First-principles data

At the r²SCAN level, trigonal LaScPt2Si2 in P-3m1, trigonal shows a reflectance (λ = 450 nm) of 41 %, a reflectance (λ = 550 nm) of 44 %, a reflectance (λ = 633 nm) of 42 % and a reflectance (λ = 650 nm) of 43 %.